Crystal	System	Theory	Remark	¹⁷O Fermi contact term [MHz]	Principal value of A(¹⁷O) with the smallest magnitude [MHz]	Principal ¹⁷O HFCC (middle in magnitude) [MHz]	Largest-magnitude ¹⁷O A-tensor principal component [MHz]
non-crystalline In–Ga–Zn oxide with [In]:[Ga]:[Zn] = 5:1:6	O atom (neighbours Zn at 2.03 Å (which has 4 O), In at 2.14 Å (3 O), In at 2.17 Å (5 O), In at 2.21 Å (6 O); 3.26 Å from the defect) at an O vacancy with one H 2.7 Å away (charge 0; as H on metal; the missing O was bonded to 2 In and 2 Zn; the metals nearest to the vacant site are In at 2.0 Å, Zn at 2.0 Å, In at 2.2 Å, Zn at 2.7 Å and Ga at 3.6 Å)	LAK on r2SCAN geometries	not checked against measurements; a learned potential made the glass; this form is never the stable one in HSE06	-44.4	-35.6	-35.9	-61.8